Calculated properties

EuGe2-type CaSi2 (space group P-3m1), -1.5% biaxial strain in the (11-20) plane; PBEsol (remark: doubtful); strain energy Es: 3.883 meV per atom
ZrSnO₄ (space group Cmmm), -1% equibiaxial strain in (010); PBEsol (remark: doubtful); (010) out-of-plane strain: 0.342 %
Zn₂PCl (space group P-4m2); BLYP; volume: 27.1 Å3/atom
TaInAs (space group C2); PET-OMat-S (machine-learned potential); lowest zone-center optical phonon frequency (negative if imaginary): 49.98 cm^-1
ordered PdGe₀.₂₅Si₀.₇₅ (space group R3); PBE; ΔHf: -0.36 eV per atom
GeBi₄Te₇ (space group P-3m1), -2.25% [1-100] uniaxial strain; rVV10; ⟨ε⊥⟩: 0.731 %
ordered In₀.₅Al₀.₅N (space group P3m1); PBE (remark: doubtful); orientationally averaged electronic relative permittivity εr,∞: 7.276; long-wavelength refractive index n∞ averaged over polarisation directions: 2.697
Na3As-type rubidium arsenide, (0001) plane strained biaxially by +2%, remaining dimensions unchanged; PBE; theoretical band-gap energy: 0.00 eV